Calculated properties

a-SiO2 between two TiN(001) contacts (1.7 extra O/nm²), Al on N's site (2.0 Å into the amorphous SiO2 from the electrode's outer plane; nearest its centre are Al at 0.0 Å, O at 1.8 Å and O at 1.8 Å) in a stack
functional: PBEsol on r2SCAN geometries
remark: atoms' shifts narrowly missed their lab check; one small model of the interface; atoms move off their sites
initial-state Si 2p binding-energy shift caused by the defect (one atom 3.2 Å from the defect's centre): 0.39 eV
initial-state Ti 2p binding-energy shift caused by the defect (one atom 3.3 Å from the defect's centre): -0.21 eV
initial-state O 1s binding-energy shift caused by the defect (one atom 3.3 Å from the defect's centre): 0.43 eV
initial-state N 1s binding-energy shift caused by the defect (one atom 3.3 Å from the defect's centre): 0.06 eV
initial-state N 1s binding-energy shift caused by the defect (one atom 3.4 Å from the defect's centre): 0.15 eV
initial-state N 1s binding-energy shift caused by the defect (one atom 3.5 Å from the defect's centre): 0.29 eV

HfO2/nitrided SiO2 bilayer on a (001)-oriented silicon substrate, Si dangling bond (backed by two Si and one O) with added F (charge 0; 0.2 Å into the amorphous SiO2 from the Si/SiO2 interface at the channel's upper face; nearest its centre are F at 0.8 Å, Si at 0.8 Å and O at 2.0 Å) in a stack
functional: PBEsol on HSE06 geometries
remark: atoms' shifts narrowly missed their lab check; one small model of the interface
initial-state Si 2p binding-energy shift caused by the defect (one atom 0.8 Å from the defect's centre): 0.64 eV
initial-state O 1s binding-energy shift caused by the defect (one atom 2.0 Å from the defect's centre): 0.14 eV
initial-state Si 2p binding-energy shift caused by the defect (mean over 2 atoms 2.7 Å from the defect's centre): 0.00 eV
initial-state O 1s binding-energy shift caused by the defect (one atom 3.5 Å from the defect's centre, the lower in value of 2 sorts there): -0.14 eV
initial-state O 1s binding-energy shift caused by the defect (one atom 3.5 Å from the defect's centre, the higher in value of 2 sorts there): -0.05 eV
initial-state Si 2p binding-energy shift caused by the defect (one atom 3.6 Å from the defect's centre): 0.08 eV

SiO2 film on the Si(001) substrate, Si dangling bond (backed by three O) with added CH3 (charge 0; 2.8 Å into the amorphous SiO2 from the interface; nearest its centre are C at 0.1 Å, H at 1.1 Å and H at 1.1 Å) in a stack
functional: PBEsol on HSE06 geometries
remark: atoms' shifts narrowly missed their lab check; one small model of the interface
initial-state Si 2p binding-energy shift caused by the defect (one atom 1.7 Å from the defect's centre): -0.19 eV
initial-state O 1s binding-energy shift caused by the defect (mean over 2 atoms 2.7 Å from the defect's centre): -0.18 eV
initial-state O 1s binding-energy shift caused by the defect (one atom 2.8 Å from the defect's centre): -0.12 eV
initial-state O 1s binding-energy shift caused by the defect (one atom 3.2 Å from the defect's centre): 0.01 eV
initial-state O 1s binding-energy shift caused by the defect (one atom 3.4 Å from the defect's centre): 0.02 eV
initial-state O 1s binding-energy shift caused by the defect (mean over 2 atoms 3.5 Å from the defect's centre): 0.02 eV

HfO2 on Si(001), Si dangling bond (backed by two Si and one O) (charge +1; 0.9 Å into the Si from the interface; nearest its centre are Si at 0.0 Å, O at 1.6 Å and Si at 2.3 Å) in a stack
functional: PBEsol on HSE06 geometries
remark: atoms' shifts narrowly missed their lab check; one small model of the interface
initial-state Si 2p binding-energy shift caused by the defect (mean over 2 atoms 4.0 Å from the defect's centre): 0.28 eV
initial-state O 1s binding-energy shift caused by the defect (one atom 4.0 Å from the defect's centre): 0.22 eV

a-SiO2/a-InGaZnO4 stack, O vacancy with added S (charge 0; 0.7 Å into the amorphous InGaZnO4 from the interface; nearest its centre are S at 0.0 Å, Si at 2.1 Å and Ga at 2.3 Å) in a stack
functional: PBEsol on HSE06 geometries
remark: atoms' shifts narrowly missed their lab check; one small model of the interface
initial-state Si 2p binding-energy shift caused by the defect (one atom 2.1 Å from the defect's centre): 0.11 eV
initial-state Ga 2p binding-energy shift caused by the defect (one atom 2.3 Å from the defect's centre): -0.02 eV
initial-state In 3d binding-energy shift caused by the defect (one atom 2.6 Å from the defect's centre): 0.10 eV
initial-state O 1s binding-energy shift caused by the defect (one atom 3.0 Å from the defect's centre, the lower in value of 2 sorts there): -0.04 eV
initial-state O 1s binding-energy shift caused by the defect (mean over 4 atoms 3.0 Å from the defect's centre, the higher in value of 2 sorts there): 0.05 eV
initial-state O 1s binding-energy shift caused by the defect (one atom 3.1 Å from the defect's centre, the lower in value of 2 sorts there): -0.01 eV

SiO2 on 4H-SiC(0001) and (000-1), Si vacancy (charge +1; spin moment 1 μB; 3.8 Å into the 4H-SiC from the interface at the C face (000-1) of 4H-SiC; nearest its centre are C at 0.5 Å, C at 1.7 Å and C at 1.7 Å) in a stack
functional: PBEsol on HSE06 geometries
remark: atoms' shifts narrowly missed their lab check; one small model of the interface; atoms move off their sites
initial-state Si 2p binding-energy shift caused by the defect (mean over 2 atoms 3.1 Å from the defect's centre, the higher in value of 2 sorts there): 0.94 eV
initial-state Si 2p binding-energy shift caused by the defect (one atom 3.2 Å from the defect's centre, the lower in value of 2 sorts there): 0.23 eV
initial-state Si 2p binding-energy shift caused by the defect (one atom 3.2 Å from the defect's centre, the higher in value of 2 sorts there): 0.93 eV
initial-state C 1s binding-energy shift caused by the defect (one atom 3.5 Å from the defect's centre): 0.67 eV

Si4O5N2 film on the Si(001) substrate, Si dangling bond (backed by three Si, a centre of the Pb family) with added OH (charge 0; 0.7 Å into the Si from the interface; nearest its centre are O at 0.5 Å, H at 1.0 Å and Si at 1.3 Å) in a stack
functional: PBEsol on HSE06 geometries
remark: atoms' shifts narrowly missed their lab check; one small model of the interface
initial-state Si 2p binding-energy shift caused by the defect (one atom 1.3 Å from the defect's centre): 0.52 eV
initial-state Si 2p binding-energy shift caused by the defect (one atom 2.5 Å from the defect's centre): 0.04 eV
initial-state N 1s binding-energy shift caused by the defect (one atom 2.6 Å from the defect's centre): 0.28 eV
initial-state Si 2p binding-energy shift caused by the defect (one atom 2.8 Å from the defect's centre): -0.11 eV
initial-state O 1s binding-energy shift caused by the defect (one atom 2.9 Å from the defect's centre): 0.05 eV
initial-state Si 2p binding-energy shift caused by the defect (one atom 3.0 Å from the defect's centre): -0.04 eV

Si0.75Ge0.25(001) channel strained to Si with HfO2/SiO2 as gate dielectric, Si vacancy with added 3 H (charge +1; 2.9 Å into the Si0.75Ge0.25 from the Si0.75Ge0.25/SiO2 interface at the channel's upper face; nearest its centre are H at 1.0 Å, H at 1.2 Å and H at 1.2 Å) in a stack
functional: PBEsol on HSE06 geometries
remark: atoms' shifts narrowly missed their lab check; one small model of the interface; the alloy is an ordered stand-in
initial-state Si 2p binding-energy shift caused by the defect (one atom 3.9 Å from the defect's centre): 0.34 eV
initial-state Ge 2p binding-energy shift caused by the defect (one atom 3.9 Å from the defect's centre): 0.09 eV
initial-state Si 2p binding-energy shift caused by the defect (mean over 2 atoms 4.0 Å from the defect's centre): 0.06 eV
initial-state Ge 2p binding-energy shift caused by the defect (one atom 4.1 Å from the defect's centre): 0.27 eV
initial-state Si 2p binding-energy shift caused by the defect (mean over 2 atoms 4.1 Å from the defect's centre, the lower in value of 2 sorts there): 0.07 eV
initial-state Si 2p binding-energy shift caused by the defect (one atom 4.1 Å from the defect's centre, the higher in value of 2 sorts there): 0.24 eV